{"compound": "gas-phase ligand exchange between IrH(CO)₄ and SiH₂Cl₂ to form IrCl(CO)₄ and SiH₃Cl", "method": "ωB97X-D3(BJ)", "Ir-H distance (reacting bond in the first reactant) [Å]": 1.62, "Ir-H Mayer bond order (reacting bond in the first reactant)": 0.76, "Hirshfeld charge on the Ir in the first reactant [e]": -0.02, "Si-Cl distance (reacting bond in the second reactant) [Å]": 2.04, "Si-Cl Mayer bond order (reacting bond in the second reactant)": 1.18, "Hirshfeld charge on the Si in the second reactant [e]": 0.35}
{"compound": "gas-phase ligand exchange Ir(EtCp)(chd) + AlH3 → IrH(chd) + AlH2(EtCp)", "system": "chd: 1,3-cyclohexadiene", "method": "ωB97X-D3(BJ)", "Ir-H distance (new bond in the first product) [Å]": 1.66, "Ir-H Mayer bond order (new bond in the first product)": 0.94, "Hirshfeld charge on the Ir in the first product [e]": 0.11, "Al-C distance (new bond in the second product) [Å]": 2.22, "Al-C Mayer bond order (new bond in the second product)": 1.87, "Hirshfeld charge on the Al in the second product [e]": 0.39}
{"compound": "gas-phase ligand exchange Ir(acac)(CO)2 + AlH(CH3)2 → IrH(CO)2 + Al(acac)(CH3)2", "system": "acac: acetylacetonate", "method": "ωB97X-D3(BJ)", "Ir-H distance (new bond in the first product) [Å]": 1.54, "Ir-H Mayer bond order (new bond in the first product)": 0.97, "Hirshfeld charge on the Ir in the first product [e]": -0.01, "Al-O distance (new bond in the second product) [Å]": 1.85, "Al-O Mayer bond order (new bond in the second product)": 1.34, "Hirshfeld charge on the Al in the second product [e]": 0.50}
{"compound": "gaseous IrH⁻", "system": "doublet, anion of: iridium monohydride", "method": "ωB97X-D3(BJ)", "Ir-H distance [Å]": 1.552}
{"compound": "gaseous IrH(PF3)2⁺", "system": "doublet, cation of: hydridobis(trifluorophosphine)iridium", "method": "ωB97X-D3(BJ)", "Ir-H distance [Å]": 1.535, "Ir-P distance (center to ligand) [Å]": 2.289, "H-Ir-P angle [degrees]": 85, "P-Ir-P angle [degrees]": 171}
{"compound": "gaseous IrH2Cl⁻", "system": "doublet, anion of: chlorodihydridoiridium", "method": "ωB97X-D3(BJ)", "Ir-H distance (center to ligand) [Å]": 1.569, "Ir-Cl distance [Å]": 2.374, "Cl-Ir-H angle [degrees]": 147, "H-Ir-H angle [degrees]": 66}
{"compound": "gaseous IrH(CO)2⁻", "system": "doublet, anion of: dicarbonylhydridoiridium", "method": "ωB97X-D3(BJ)", "Ir-H distance [Å]": 1.698, "shortest Ir-C distance (center to ligand) [Å]": 1.819, "longest Ir-C distance (center to ligand) [Å]": 1.874, "C-Ir-C angle [degrees]": 100, "smallest C-Ir-H angle [degrees]": 96, "largest C-Ir-H angle [degrees]": 164}
{"compound": "gaseous IrHF", "system": "name: fluorohydridoiridium", "method": "ωB97X-D3(BJ)", "remark": "a ground state's spin is unsure", "Ir-H distance [Å]": 1.546, "Ir-F distance [Å]": 1.883, "F-Ir-H angle [degrees]": 107}
{"compound": "gaseous IrHCl3⁻", "system": "singlet, anion of: trichlorohydridoiridium", "method": "ωB97X-D3(BJ)", "Ir-H distance [Å]": 1.523, "shortest Ir-Cl distance (center to ligand) [Å]": 2.238, "longest Ir-Cl distance (center to ligand) [Å]": 2.322, "smallest Cl-Ir-Cl angle [degrees]": 96, "largest Cl-Ir-Cl angle [degrees]": 166, "smallest Cl-Ir-H angle [degrees]": 93}
{"compound": "reactant complex (RC) for the ligand-exchange reaction IrH(CO)₄ + AlCl₃ → IrCl(CO)₄ + AlHCl₂ in the gas phase", "system": "singlet state", "method": "ωB97X-D3(BJ)", "Ir-H distance (bond that the reaction breaks) [Å]": 1.62, "Ir-H Mayer bond order (bond that the reaction breaks)": 0.76, "Al-Cl distance (bond that the reaction breaks) [Å]": 2.13, "Al-Cl Mayer bond order (bond that the reaction breaks)": 1.09, "Ir-Cl distance (bond that the reaction forms) [Å]": 3.79, "Ir-Cl Mayer bond order (bond that the reaction forms)": 0.00}
{"compound": "gaseous IrHCl2⁺", "system": "quartet, cation of: dichlorohydridoiridium", "method": "ωB97X-D3(BJ)", "Ir-H distance [Å]": 1.543, "Ir-Cl distance (center to ligand) [Å]": 2.147, "Cl-Ir-Cl angle [degrees]": 173, "Cl-Ir-H angle [degrees]": 93}
{"compound": "the gas-phase ligand exchange IrCp(CO)2 + AlH3 → IrH(CO)2 + AlH2Cp", "method": "ωB97X-D3(BJ)", "Ir-H distance (new bond in the first product) [Å]": 1.54, "Ir-H Mayer bond order (new bond in the first product)": 0.97, "Hirshfeld charge on the Ir in the first product [e]": -0.01, "Al-C distance (new bond in the second product) [Å]": 2.23, "Al-C Mayer bond order (new bond in the second product)": 1.88, "Hirshfeld charge on the Al in the second product [e]": 0.40}
{"compound": "gas-phase ligand exchange Ir(acac)(cod) + AlH3 → IrH(cod) + AlH2(acac)", "system": "acac: acetylacetonate, cod: 1,5-cyclooctadiene", "method": "ωB97X-D3(BJ)", "Ir-H distance (new bond in the first product) [Å]": 1.64, "Ir-H Mayer bond order (new bond in the first product)": 0.91, "Hirshfeld charge on the Ir in the first product [e]": 0.16, "Al-O distance (new bond in the second product) [Å]": 1.84, "Al-O Mayer bond order (new bond in the second product)": 1.38, "Hirshfeld charge on the Al in the second product [e]": 0.41}